Simulation summary

cubic TiS2 in Fd-3m, at 4 GPa by DFT (PBE) (remark: without LO-TO splitting) -> highest Γ-point phonon frequency 390 cm⁻¹
CoNiSn$_{2}$ in Pmma by DFT (PBEsol) -> near-Fermi-level density of states (DOS, window half-width ≈ 0.2 eV) 0.797 states/eV per atom, spin polarization P close to the Fermi level -32.68 %, maximum site-projected spin moment 0.474 μB
In$_{4}$AlPAs$_{4}$ in Cm by r2SCAN meta-GGA -> calculated bandgap 0.63 eV
Co$_{4}$Ni$_{4}$Si$_{3}$Ge in Pm, -1% uniaxial strain along [010] by DFT (PBE) -> a-axis length 5.033 Å, b lattice parameter 3.694 Å, length of lattice vector c 7.131 Å, density 7.859 g/cm^3, mean nearest-neighbour (NN) spacing 2.312 Å, minimum distance from Si to its nearest neighbors 2.257 Å
Mg$_{3}$NiSi$_{2}$O$_{8}$ in Pmc2$_{1}$ by DFT (PBEsol) -> maximum site-projected spin moment 1.593 μB
HgCdC$_{2}$O$_{6}$ in R$\bar{3}$, +3% biaxial strain in the (0001) plane by DFT (PBE) -> a-axis length 5.219 Å, length of lattice vector c 16.15 Å, density 5.662 g/cm^3, mean nearest-neighbour (NN) spacing 1.523 Å, minimum distance from Hg to its nearest neighbors 2.454 Å, maximum first-shell bond length around mercury 2.454 Å
Cu6SeS5 in Cm, -2.4% biaxial strain in the (010) plane by PET-OMat-S (machine-learned potential) -> energy relative to the unstrained structure 7.651 meV atom⁻¹, mean biaxial stress (tension positive) -3.005 GPa
PdPtSi in P$\bar{6}$2m, on the lattice of PdNiSi by DFT (PBE) -> near-Fermi-level density of states (DOS, window half-width ≈ 0.2 eV) 0.154 states/eV per atom
GaAl2P2As in Cm, +1% biaxial strain in the (001) plane by r2SCAN meta-GGA -> calculated bandgap 1.87 eV
SrYCoO$_{4}$ in Cmmm, Amm2 order with 67% unlike pairs by AM05 (remark: doubtful: it includes the strain energy of another functional's geometry) -> energy difference ΔE with respect to the I4mm ordered configuration 15.79 meV atom⁻¹
ordered In$_{0.375}$Al$_{0.625}$N in Cm by PET-OMat-S (machine-learned potential) -> ΔH$_{f}$ -0.82 eV atom⁻¹
WMoS4, sheet, on the lattice of WMoSe4 by MACE-MPA-0 (machine-learned potential) -> lowest zone-center optical phonon frequency (negative if imaginary) 123.0 cm⁻¹
Pr2NiO4 in I4/mmm by DFT (PBEsol) -> magnetization M 0.42 Bohr magnetons per atom
epsilon-GaSe by DFT-LDA -> m$_{e}$* 0.08 m₀ [experiment: GaSe (phase not stated): electron mass = 0.5 m_e (in the basal plane, indirect-gap conduction band minimum)]
Au$_{2}$HgSn in P$\bar{6}$m2, at 0.5 GPa by rSCAN -> calculated bandgap 0.00 eV
ordered Ga$_{0.5}$Al$_{0.5}$N in P3m1 by PBEsol0 -> calculated bandgap 4.79 eV